DFT results

We ran r2SCAN shifted to the HSE06 gap on TaCrLa2N5 in P21, No. 4 and found that its refractive index n_b at 589 nm is 2.95, its 589 nm refractive index for polarization 4° off the c-axis is 3.17 and its principal refractive index at 589 nm (axis close to the bc-plane normal) is 3.67. We ran r2SCAN+rVV10 shifted to the HSE06 gap on Ga2PdBr8 in C2/m, No. 12 and found that its 589 nm refractive index for polarization 30° off the c-axis is 1.93, its refractive index n_b at 589 nm is 2.07 and its refractive index at 589 nm in a direction 34° from the a axis is 2.25. When CaPbZn2F8 in I-4 is calculated with r2SCAN shifted to the HSE06 gap, the refractive index perpendicular to the c axis at 589 nm is 1.61 and the n_c(589 nm) is 1.60. When CuBi2SbSe5 in Cmc21, No. 36 is calculated with r2SCAN+rVV10 shifted to the HSE06 gap, the n (E ∥ a, λ = 589 nm) is 5.12, the refractive index n_b at 589 nm is 5.06 and the n_c(589 nm) is 4.58. When C16H24O6 in P-1 is calculated with r2SCAN+rVV10 shifted to the HSE06 gap, the refractive index at 589 nm in a direction 56° from the a axis is 1.53, the 589 nm refractive index along an indicatrix axis inclined at 37° to b is 1.67 and the 589 nm refractive index for polarization 48° off the c-axis is 1.82. When VCs2Te2Se in C2/m, No. 12 is calculated with r2SCAN+rVV10 shifted to the HSE06 gap, the refractive index n_b at 589 nm is 2.18, the refractive index at 589 nm in a direction 13° from the a axis is 2.77 and the 589 nm refractive index for polarization 49° off the c-axis is 3.11. When SnCs2P2Se6 in P21/c, No. 14 is calculated with r2SCAN+rVV10 shifted to the HSE06 gap, the refractive index n_b at 589 nm is 2.49, the 589 nm refractive index for polarization 35° off the c-axis is 2.49 and the refractive index at 589 nm in a direction 39° from the a axis is 2.78. We ran r2SCAN+rVV10 shifted to the HSE06 gap on C20H16Cd2N10O16 in P-1 and found that its 589 nm refractive index along an indicatrix axis inclined at 45° to b is 1.58, its refractive index at 589 nm in a direction 47° from the a axis is 2.08 and its 589 nm refractive index for polarization 26° off the c-axis is 2.25.